First-principles data

| compound | symmetry | case | theory | remark | result |
|---|---|---|---|---|---|
| atomic F adsorbed on Ru/Si-terminated CsCl-type RuSi(110) precovered with 14.4 Ru per nm² | - | 0.97 nm² cell | r2SCAN+rVV10//rev-vdW-DF2 | the same calculation in rev-vdW-DF2 missed its lab check on clean surfaces; the surface itself rearranges; the program warned about an electronic state | adsorbate binding energy (negative = attractive) -4.97 eV; weakening of adsorption relative to the clean surface (positive if weaker) -0.46 eV |
| amorphous indium-zinc oxide (2:1 In:Zn) | - | O atom (neighbours In at 2.08 Å (which has 5 O), In at 2.15 Å (6 O), In at 2.19 Å (6 O), In at 2.23 Å (6 O)), defect-free, quenched sample 4, 1 eV broadening, energy scale calibrated to ZnO's measured peak | LAK with a full core hole on r2SCAN geometries | not checked against measurements; a learned potential made the glass | O K-edge XAS peak cross-section (1st of 2 peaks) 1.08 Mb; X-ray absorption cross-section σ at the 2nd of 2 O K-edge peaks 0.71 Mb |
| iron monoaluminide | Pm-3m, no. 221 | in shear on (112) along [-1-11], other stresses relaxed | r2SCAN | a lower, probably false magnetic state was set aside; run without spin, though a magnetic state lies lower at the highest stress | relative volume change at 1.4% shear strain 0.0 %; relative volume change at 3.5% shear strain 0.0 %; relative volume change at 7% shear strain 0.2 % |
| paratellurite (tellurium(IV) oxide) | - | gadolinium-for-tellurium substitution, with the pure elements as reservoirs | rev-vdW-DF2 with HSE06 band edges | not converged with the cell's size; the guest's 4f shell is frozen; not checked against measurements | ΔH_f (E_F = E_VBM + E_g/2) -6.51 eV; stable charge state q at midgap E_F -1 e |
| H3PO4-mediated Hf–O bond scission in the HfO2 model cluster Hf(OH)3-OHf(OH)3 in water | - | 4 further explicit waters, etchant at 1 mol/L, a path on which the metal first binds the new group | ωB97M-V/SMD//B3LYP-D4 | this method missed its lab check; the metal has fewer neighbors than in many solids, so may react far more easily than its film; the metal may hold too few waters; ωB97M-V's barriers on metals are below measured ones; forms with a further bridge, which can be much lower, were left out | gas-phase electronic contribution to ΔG‡ at 25 °C 61.7 kJ mol⁻¹; implicit-solvent correction to the activation free energy at 25 °C -3.4 kJ mol⁻¹; contribution of the zero-point energy change to the free energy of activation at 25 °C -3.5 kJ mol⁻¹; thermal enthalpy term in the activation free energy at 25 °C 1.1 kJ mol⁻¹; ΔG‡ − ΔH‡ at 25 °C (entropic term, −TΔS‡) -4.5 kJ mol⁻¹ |
| fluorinated monoclinic HfO2(-111) surface (18.3 F/nm²) | - | Mg atom (bonded to 6 C, and to F of the surface) of intact adsorbed MgCp2, coverage 0.76 per nm² | PBEsol ΔSCF on r2SCAN+rVV10 geometries | not checked against measurements; the surface is metastable, as it has a lower form; partly dissociated, with a bond stretched by over 18%; a bond of the surface opens | chemical shift of the Mg 2p3/2 binding energy relative to Mg bonded to 10 C in gaseous MgCp2 0.98 eV |
| a bilayer of MoSSe (Se-Mo-S from the bottom) on MoSSe (S-Mo-Se from the bottom) in AbA BcB stacking | - | at +2% biaxial strain, sites lettered from the bottom, anions in capitals | optB86b-vdW | not checked against measurements | Δφ (electrostatic potential in vacuum, above minus below) -46.0 mV; interlayer shear frequency ω_S in the rigid-layer model 19.2 cm-1; interlayer breathing mode of rigid layers 31.9 cm-1; energy splitting of the two highest occupied bands at K 53 meV; site-averaged interlayer electrostatic potential difference φ_upper − φ_lower -43.6 mV |
| CH3CH(CH3)CH3 adsorbed on Al/Cu-terminated θ-CuAl2(101) | - | - | optB88-vdW//rev-vdW-DF2 | the same calculation in rev-vdW-DF2 missed its lab check | adsorbate binding energy (negative = attractive) -0.42 eV; formation energy (reference species: CH4(g), H2(g)) 1.48 eV |
| polar orthorhombic (Pca21) HfO2 with La on 6.25% of the cation sites and compensating vacancies on 1.56% of the O sites | - | (001) film at -3% biaxial strain, one quasi-random Hf30La2O63 cell, uniform polarization reversal through the tetragonal structure | r2SCAN+rVV10 | this method missed its lab check; the tetragonal structure is distorted; real films switch at far lower fields | homogeneous-switching coercive field from the path's steepest slope, forward 22.8 MV/cm; theoretical intrinsic coercivity from the steepest slope of the polarization-reversal path, backward 14.0 MV/cm |
| orthorhombic Pca2_1 Hf0.5Zr0.5O2:Sr (3.12% of cation sites) with compensating vacancies on 1.56% and additional uncompensated vacancies on 1.56% of the O sites | - | stress-free, one quasi-random Zr16Hf15SrO62 cell, single domain, axis 1 the long one and 3 along the polarization as counted from fluorite | PBEsol | not checked against measurements | 33 component of the piezoelectric strain tensor d -1.7 pm/V; 31 component of the piezoelectric strain tensor d -1.1 pm/V; 32 component of the piezoelectric strain tensor d -2.1 pm/V; 15 component of the piezoelectric strain tensor d 0.8 pm/V; 24 component of the piezoelectric strain tensor d 10.3 pm/V; d33,f piezo coefficient of a clamped thin film (c-axis direction) -2.78 pm/V |
| monoclinic zirconium oxide | P21/c, no. 14 | iron-for-zirconium substitution, net spin 4 μB at charge 0 and 5 μB at charge -1 | HISS | the spin is unsure; the host also self-traps holes; such values missed their lab check | vertical photoionization energy for hole emission from charge state 0 2.25 eV |
| gas-phase dissociative electron attachment e⁻ + Ni(OH)(hfac) → Ni(OH)⁻ + hfac | - | hfac: hexafluoroacetylacetonato | r2SCAN-D4//ωB97X-D3(BJ) | not checked against measurements; a ground state's spin is unsure | thermochemical threshold E_th(0 K) 3.44 eV |
| bare rutile GeO2(110) | - | etch step CH3F(g) → CH3 (on 1 O) + F (on 1 Ge) (CH3F breaking its C-F bond), 1.07 nm² cell | r2SCAN+rVV10 | sensitive to the slab's thickness; charges from the smooth valence density | total Bader charge of the gas-derived atoms at the transition state -0.02 e; summed Bader partial charge of the atoms supplied by the gas (after reaction, before product desorption) -0.08 e |
| reaction Ir(cyclo[CCH2CH2CHCHCH2CH2CH])(MeCp)* → Ir(MeCp)* + cyclo[CCH2CH2CHCHCH2CH2CH]* on Ir(111) precovered with 3.7 N per nm² | - | 1.61 nm² cell | RPBE//rev-vdW-DF2 | this method puts whole depositions too far uphill; an adsorbate's ring lies on the surface, and has nearly left its metal | ΔE_rxn (species adsorbed separately) -0.82 eV |
| amorphous-phase Ga2O3 | - | Ga atom (bonded to 4 O; 3.61 Å from the defect) at an O vacancy (charge 0; the missing O was bonded to 3 Ga; nearest metals Ga at 1.4 Å, Ga at 1.6 Å, Ga at 2.3 Å, Ga at 3.1 Å and Ga at 3.6 Å) | r2SCAN | not checked against measurements; a learned potential made the glass; with the core hole its sign may differ | initial-state contribution to the Ga 1s binding energy shift from the average over Ga atoms in the defect-free film 0.42 eV; Ga 1s binding energy shift without final-state effects, relative to the same atom in the absence of the defect 0.11 eV |
| RP Ba4Zr3O10 | - | (001) film at +2% biaxial strain, space group Cmce, the ideal Ruddlesden-Popper cell's axes a ≤ b, single domain at 0 K and fixed strain | r2SCAN+rVV10 with PBEsol's Born charges and ε∞ | not checked against measurements | directionally averaged static relative permittivity ε_r 65.6; static out-of-plane permittivity 24.2; static κ along the a axis 86.3; static permittivity in the b direction 86.3; static dielectric tensor component ε_cc 24.2 |
| HF-mediated Si–Ge bond scission in the SiGe model cluster Si(OH)3-Ge(SiH3)3 in water | - | 3 further explicit waters, etchant at 1 mol/L, associative path | LC-ωPBE-D3(BJ)/SMD//B3LYP-D4 | this method missed its lab check | Gibbs free energy of the product complex relative to the separated reactants at 25 °C -79.2 kJ mol⁻¹ |
| third intermediate in the aqueous cleavage of the Si-N bond of Si(NH2)2(OH)-NHSiH3 (a cluster model of silicon nitride) by water | - | 6 further explicit waters, in pure water, associative path; at this point: adduct | B3LYP-D4/C-PCM | - | Si(central)–N(leaving) bond length 1.739 Å |
| initially bare Au(111), after adsorbing 10.3 Cl per nm² | - | removal of one surface atom as AuCl(g), 0.87 nm² cell | RPBE//r2SCAN+rVV10 | not checked against measurements; a rebuilt layer, which a real surface needn't reach; an upper bound | lowest removal energy found among the sites, with any ligands supplied by the surface 0.87 eV |
| hydroxylated MgO(111) surface with 13.1 bridging OH groups per nm² | - | surface O atom (bonded to H and 3 Mg, and to In of the adsorbate; donating 2 H bonds to O; 0.2 Å above the adsorbate-free surface's top heavy atom) beside intact adsorbed InMe3, coverage 1.09 per nm² | HSE06 ΔSCF on r2SCAN+rVV10 geometries | its lab check passed, but had no case like this | O 1s binding energy (referenced to the vacuum level of the adsorbate-free surface, calibrated to one measured line) 534.23 eV; binding energy offset of the oxygen 1s photoemission peak from the substrate's own peak 2.15 eV |
| (0001) face of AlN with three quarters of its outermost aluminum atoms bound to OH and the remainder to H2O | - | surface O atom (bonded to H and Al; accepting an H bond from O; level with the adsorbate-free surface's top heavy atom) beside intact adsorbed AlCl3, coverage 1.00 per nm² | r2SCAN ΔSCF on r2SCAN+rVV10 geometries | its lab check passed, but had no case like this; the slab has an unscreened polarization field; the surface is metastable, as it has a lower form; the slab's own field lowers the top's lines by roughly 0.55 eV against the substrate's; a bond of the surface opens | O 1s binding energy (referenced to the vacuum level of the adsorbate-free surface, calibrated to one measured line) 536.38 eV |
| antiparallel CdI2-type ZnBr2 bilayer sliding from AbC AcB to AbC BaC stacking | - | sites lettered from the bottom, anions in capitals | rev-vdW-DF2 | the same calculation in r2SCAN+rVV10 missed its lab check; sensitive to the choice of valence shells | domain wall width w_shear (FK model) 3.09 nm |
| F on O's site in amorphous InGaZnO4 | - | at an O site originally bonded to Ga at 2.02 Å, In at 2.11 Å, In at 2.16 Å, In at 2.29 Å | HISS | a learned potential made the glass; not checked against measurements; one site in one model | Fermi level, counted upwards from the conduction band minimum, at which the ion takes two electrons and parts into a neutral O vacancy and a distant ion (charge +1) 0.38 eV |
| amorphous indium-zinc oxide (1:2 In:Zn) | - | In atom (bonded to 6 O; 3.95 Å from the defect) at an O vacancy with one H 2.4 Å away (charge -1; as H on metal; the missing O was bonded to 2 In and 2 Zn; the metals nearest to the vacant site are In at 1.8 Å, Zn at 2.2 Å, In at 2.4 Å, Zn at 2.4 Å and Zn at 3.5 Å) | HSE06 on r2SCAN geometries | such values missed their lab check, which had only other elements; a learned potential made the glass; it may ionize in a larger cell; metals trap two of the electrons, and in HSE06 such forms are almost never as stable as charge +1 | quadrupole coupling constant C_Q of ¹¹⁵In 200 MHz |
| cubic Y2O3 | Ia-3 | Cu on Y's site, charge +1, spin 1/2, on the Y site with 6 O at a mean 2.28 Å, about C1 symmetry, nucleus: Cu with 4 O at 1.86 to 1.91 Å, part of the defect, 3.23 Å from the atom with the most spin | HSE06 | - | integrated spin magnetization in the atom's Voronoi volume -0.003 electrons; integrated d spin density inside the atomic PAW sphere -0.001 electrons |
| phosphorus at a Σ = 19 (331)[1-10] symmetrical tilt boundary in an fcc copper bicrystal | - | substituting for Cu on the boundary plane, one solute atom per 1.11 nm² | r2SCAN | this method missed its lab check | energy change on moving the solute from a substitutional site in bulk Cu to the segregation site -0.36 eV |
| gas-phase abstraction Ru(EtCp)2 + F → Ru(cyclo[C(CHCH3)CHCHCHCH])(EtCp) + HF | - | - | ωB97X-D3(BJ) | - | internuclear separation of the reacting C–H bond in the first reactant 1.10 Å; MBO(C–H) for the reacting bond in the first reactant 0.94; Hirshfeld charge q_Ru in reactant 1 0.30 e; Hirshfeld charge of the reaction-site C atom in the first reactant -0.07 e |
| c-elemental silicon | - | gold–lithium defect pair (Au_Si–Li_i), charge 0, spin 1, about C3v symmetry, nucleus: Si with 3 Si at 2.35 to 2.36 Å, 1 Au at 2.45 Å and 1 Li at 2.70 Å, 2.45 Å from the atom with the most spin, mean of 3 alike | HSE06 | the ground state is unsure; the isotropic part lacks core polarization | ²⁹Si isotropic hyperfine coupling constant -55.8 MHz; ²⁹Si anisotropic hyperfine parameter b (with A∥ = a + 2b) -14.7 MHz |
| amorphous In-Zn oxide (In:Zn = 1:5) | - | Zn atom (bonded to 4 O at 1.99 to 2.04 Å), defect-free, quenched sample 6 | r2SCAN with semicore states | such values missed their lab check; a learned potential made the glass | ⁶⁷Zn NQCC (C_Q) -14.1 MHz |
| carbon | Fd-3m, no. 227 | sulfur–sulfur defect pair (S_C–S_C), charge +1, spin 1/2, about C2h symmetry, nucleus: C with 4 C at 1.51 to 1.56 Å, 2.56 Å from the atom with the most spin, mean of 4 alike | PBEsol on HSE06 geometries | - | A_iso(¹³C) 8.96 MHz; b(¹³C) (where A∥ = a + 2b) 1.58 MHz; integrated spin magnetization in the atom's Voronoi volume 0.013 electrons |
| Ge(100)-(2×1):Cl with one Cl per dimer Ge atom | - | one impact of a neutral 25 eV Ar atom, incident along the normal, aimed at a point 0.1 Å from the highest Ge atom, on a line that passes 0.70 Å from Cl 2.0 Å above the top and 0.10 Å from Ge at the top, slab at 0 K | PBEsol on r2SCAN geometries | not checked against measurements; not converged with the k-mesh; one trajectory, not a mean | net impact-induced energy change after slab relaxation, counting departed species at rest and taking the unimpacted slab plus free projectile as zero 5.29 eV |
| reaction Mo((CH3)3CNH)((CH3)3CN)N* + H* → Mo((CH3)3CN)N* + (CH3)3CNH2* on Mo/N-terminated β-Mo2N(001) | - | - | optB88-vdW//rev-vdW-DF2 | the same calculation in rev-vdW-DF2 missed its lab check; the barrier may be far too high, as the path may not begin at the reactant's lowest pose; only an estimate, as no saddle converged | reaction barrier referenced to the separately adsorbed reactants 1.92 eV |